At the ωB97M-V//ωB97X-D3(BJ) level, gaseous FeCl (name: iron monochloride) (remark: the quartet is spin-contaminated, so the true gap may differ much; a ground state's spin is unsure) shows an electronic energy of the quartet relative to the sextet of -0.14 eV.
At the r2SCAN-D4//ωB97X-D3(BJ) level, gaseous Fe(iPr-amd) (name: (N,N'-diisopropylacetamidinato)iron) (remark: the quartet is spin-contaminated, so the true gap may differ much; a ground state's spin is unsure) shows an electronic energy of the quartet relative to the sextet of 0.22 eV.
At the B2GP-PLYP-D3(BJ)//ωB97X-D3(BJ) level, gaseous Mo(PMe3)⁻ (sextet, anion of: (trimethylphosphine)molybdenum) (remark: the quartet is spin-contaminated, so the true gap may differ much; spin-contaminated; an electronic state is unsure) shows an electronic energy of the quartet relative to the sextet of 0.13 eV.
According to B2GP-PLYP-D3(BJ)//ωB97X-D3(BJ), gaseous MoFCl⁻ (sextet, anion of: chlorofluoromolybdenum) has an electronic energy of the quartet relative to the sextet of 0.64 eV.
At the PBE0-D3(BJ)//ωB97X-D3(BJ) level, gaseous MoCl2(PMe3)⁻ (sextet, anion of: dichloro(trimethylphosphine)molybdenum) (remark: a ground state's spin is unsure) shows an electronic energy of the quartet relative to the sextet of 0.03 eV.
According to r2SCAN-D4//ωB97X-D3(BJ), gaseous Fe(OH)(Me-amd)⁺ (sextet, cation of: (N,N'-dimethylacetamidinato)(hydroxo)iron) (remark: the quartet is spin-contaminated, so the true gap may differ much) has an electronic energy of the quartet relative to the sextet of 0.76 eV.
According to B2GP-PLYP-D3(BJ)//ωB97X-D3(BJ), gaseous Re(NH2)⁻ (sextet, anion of: amidorhenium) (remark: a structure keeps a stray imaginary mode) has an electronic energy of the quartet relative to the sextet of 0.55 eV.
According to ωB97M-V//ωB97X-D3(BJ), gaseous Mo(PH3)⁻ (sextet, anion of: (phosphine)molybdenum) (remark: the quartet is spin-contaminated, so the true gap may differ much; the ion is at best metastable) has an electronic energy of the quartet relative to the sextet of 0.47 eV.